First-principles data

MoSi₂ (I4/mmm), suspended (001)-oriented film, 0.78 nm in thickness,, 6-atomic-layer slab, both surfaces Si-terminated, unrelaxed spacing of 1.29 Å to the subsurface Mo layer, ordered H adlayer (9.7 atoms/nm²) on the top surface, T = 300 K, transport along [110]; PBEsol on rescaled r2SCAN geometries (remark: not checked against measurements); width-normalized ballistic conductance at ΔE_F = -0.2 eV: 4.72 G₀/nm; width-normalized ballistic conductance at ΔE_F = -0.1 eV: 5.30 G₀/nm; width-normalized ballistic conductance at ΔE_F = +0.1 eV: 7.09 G₀/nm; width-normalized ballistic conductance at ΔE_F = +0.2 eV: 5.80 G₀/nm
amorphous SiO2 with 4.1 OH per nm², band of the antisymmetric C-H stretch of CH3 bonded to Si (6 modes per cell) at the reacting site after the step O-H* + SiMe3(OEt) → O-SiMe3* + EtOH, 1.5 nm² cell; PBEsol (remark: one small patch, and a learned potential made the glass; the product may have lower forms); mean bond length ⟨r⟩ of the stretching bonds: 1.104 Å
alpha-Ga₂O₃ (R3̄c), Feᵢ, isotropic average, +2 charge state, 4 unpaired spins, electron-phonon scattering not included; HSE06 (partly with r2SCAN force constants) + T-matrix and Boltzmann transport (remark: the same calculation in r2SCAN missed its lab check on dopants that give free carriers; the defect's scattering is probably a little low; leaves out scattering by the defect's spin or reorientation); concentration of defects at which the phonon thermal conductivity at 300 K falls by 10%: 3.3e+19 cm⁻³; concentration of defects at which the phonon thermal conductivity at 300 K falls by 50%: 6e+20 cm⁻³
(100) face of β-ZrF₄, reaction Zr* + 4 F* + 4 Al(CH3)3(g) → Zr vacancy + Zr(CH3)4(g) + 4 AlF(CH3)2(g) at a top Zr atom (originally bonded to 6 F), in-plane supercell area: 1.54 nm2; HSE06-D3(BJ)//r2SCAN+rVV10 (remark: r2SCAN+rVV10 missed its lab check on which materials etch); overall reaction energy per removed atom: 4.46 eV
Si(001)-2×1 with H background coverage around the reaction site and one Sb atom just beneath that site, reaction SiHCl3(g) → SiHCl2* + Cl* (dissociative adsorption) at the two atoms of one dimer (bare Si and bare Si), 2.36 nm² simulation cell; transition-state theory on rev-vdW-DF2//r2SCAN+rVV10 (remark: r2SCAN+rVV10 missed its lab check on barriers; a lower path may exist); log10 of the rate coefficient in s⁻¹ for crossing the barrier out of the adsorbed state at 800 °C: 10.6; log10 of the rate coefficient in s⁻¹ for crossing the barrier out of the adsorbed state at 1000 °C: 10.9
decomposition SiFI₂* → SiFI* + I* over Ni-terminated δ-Ni₂Si(100), indexed with b < a < c; harmonic transition-state theory on rev-vdW-DF2 (remark: this method missed its lab check on barriers; an adsorbate has partly split; no saddle, as the path falls straight to the products); 300 °C reverse rate constant per site at unit coverages, log10(k/s⁻¹): 5.9
Mo(HI)NI₃ on Mo/N-terminated β-Mo₂N(001); rev-vdW-DF2 (remark: this method missed its lab check; a bond is so stretched that an adsorbate may be little more than its pieces; close to its periodic image, so may depend on the cell's size; some starts fell apart, so it may be short-lived); ΔE_form (ref. Mo(s), HI(g), NH₃(g), H₂(g)): -5.65 eV
gas-phase dissociative electron attachment e⁻ + Si(OMe)3(StBu) → Si(OMe)3 + StBu⁻; PBE0-D3(BJ)//ωB97X-D3(BJ) (remark: not checked against measurements); minimum energy thermochemically required for the reaction at 0 K: 2.02 eV
wurtzite GaN (P63mc), interstitial Cu; HSE06 (remark: a lower state may be missing; this method missed its lab check); maximum stable charge state, q_max: 1 e; lower limit of the stable charge states: 0.00 e
isolated neutral Al–Mo atom pair, lowest potential curve found, separated-atom asymptote set to zero; scalar-relativistic LDA (remark: not checked against measurements); pair interaction energy at an interatomic distance of 1.1 Å: 63.78 eV; pair interaction energy at an interatomic distance of 1.2 Å: 40.88 eV; pair interaction energy at an interatomic distance of 1.3 Å: 25.88 eV; pair interaction energy at an interatomic distance of 1.4 Å: 16.21 eV; pair interaction energy at an interatomic distance of 1.5 Å: 9.929 eV; pair interaction energy at an interatomic distance of 1.6 Å: 5.808 eV
Al substituting for Ru at the Σ3 (111)[11̄0] symmetric tilt grain boundary in CsCl-type RuAl, areal solute density 6.49 atoms/nm²; r2SCAN; minimum Al-Ru distance: 2.42 Å; shortest Al-Al contact: 2.66 Å; q_Bader(Al solute): 1.65 e; solute-induced expansion normal to the boundary (relative to the clean boundary): 0.23 Å
isolated neutral S–Sn atom pair, lowest potential curve found, separated-atom asymptote set to zero; scalar-relativistic LDA (remark: not checked against measurements); pair interaction energy at an interatomic distance of 0.25 Å: 8440.4 eV; pair interaction energy at an interatomic distance of 0.3 Å: 5629.9 eV; pair interaction energy at an interatomic distance of 0.35 Å: 3872.1 eV; pair interaction energy at an interatomic distance of 0.4 Å: 2714.6 eV; pair interaction energy at an interatomic distance of 0.45 Å: 1960.3 eV; pair interaction energy at an interatomic distance of 0.5 Å: 1455.2 eV
a-InGaZnO₄ (cooling rate 3 K/ps), In atom (bonded to 5 O at 2.06 to 2.26 Å), defect-free, melt-quenched sample 2; r2SCAN with semicore states (remark: such values missed their lab check, which had only other elements; a learned potential made the glass); ¹¹⁵In quadrupolar coupling constant C_Q: -239 MHz
alpha-Al2O3 (R-3c), interstitial Ni, charge +2, 2 unpaired electrons, no free-carrier scattering, 1e20 defects/cm³, averaged over directions; HSE06 (partly with r2SCAN force constants) + T-matrix and Boltzmann transport (remark: the same calculation in r2SCAN missed its lab check on dopants that give free carriers; the defect's scattering is probably a little low; leaves out scattering by the defect's spin or reorientation); phonon thermal conductivity at 300 K including only the defect's force-constant perturbation and not its mass: 30.8 W/(m K)
monoclinic HfO₂, K_Hf; DD-RSH-CAM; (+/0) charge transition level above the VBM: 1.18 eV; (+/0) charge transition level below the CBM: 5.61 eV; (0/-) charge transition level above the VBM: 2.06 eV; (0/-) charge transition level below the CBM: 4.72 eV; (-/3-) charge transition level above the VBM: 2.38 eV; (-/3-) charge transition level below the CBM: 4.40 eV
hydroxylated m-ZrO₂(1̄11) with 4.5 bridging OH/nm², reaction O-H* + MoO2Cl2 → O-MoO2Cl* + HCl at a full inhibitor layer of acetylacetone (enol) (bound by Hacac + OH* → C5H7O2* + H2O; 3.0 per nm²), 1.33 nm² periodic slab model; r2SCAN+rVV10; d(H–Cl) of the reacting pair at the TS: 1.40 Å; d(Mo–O) of the reacting pair at the TS: 1.92 Å; d(O–H) of the reacting pair at the TS: 1.52 Å; d(Mo–Cl) of the reacting pair at the TS: 2.80 Å